First-principles data

[DFT (PBEsol)] (010) Ru3GaAl2 surface in Cmmm, #65, 6.3-Å-thick slab: surface energy per unit area = 2.55 J/m^2
[SevenNet-l3i5 (machine-learned potential)] (11-20) RbLi2BiCl6 surface in R-3, #148, 9.9-Å-thick slab: surface energy per unit area = 0.14 J/m^2
[DFT (r2SCAN)] (11-20) RuNi3Cu2 surface in P3m1, #156, 3.8-Å-thick slab (remark: doubtful): surface energy per unit area = 2.25 J/m^2
[hybrid DFT (HSE06)] BaNiGa2 in R-3m, (11-20) surface, 10.4 Å film (remark: doubtful: it includes the strain energy of another functional's geometry): surface energy per unit area = 0.80 J/m^2
[DFT (PBEsol)] (100) Sc5Co surface in C2/m, #12, 15.2-Å-thick slab: surface energy per unit area = 1.17 J/m^2
[DFT (LDA)] (100) LaRuFeP2 surface in I-4m2, #119, 9.8-Å-thick slab (remark: doubtful: it includes the strain energy of another functional's geometry): surface energy per unit area = 1.99 J/m^2
[PET-OMAD-S (machine-learned potential)] (001) Ba4PtP surface in C2/c, #15, 12.7-Å-thick slab: surface energy per unit area = 0.22 J/m^2
[DFT (PBEsol)] Ag2GaBS4 in I-4, (100) surface, 13.7 Å film: surface energy per unit area = 0.72 J/m^2
[r2SCAN+rVV10] CaNiCN in P4/nmm, (100) surface, 5.1 Å film: surface energy per unit area = 1.77 J/m^2
[hybrid DFT (HSE06)] (100) Fe5Ga surface in C2/m, #12, 3.4-Å-thick slab (remark: doubtful: it includes the strain energy of another functional's geometry): surface energy per unit area = 2.01 J/m^2
[DFT (LDA)] (11-20) CsAgSnCl6 surface in P312, #149, 10.2-Å-thick slab (remark: doubtful: it includes the strain energy of another functional's geometry): surface energy per unit area = 0.32 J/m^2
[SCAN+rVV10] (110) TiFe2Rh surface in F-43m, #216, 4.2-Å-thick slab (remark: doubtful: it includes the strain energy of another functional's geometry): surface energy per unit area = 2.52 J/m^2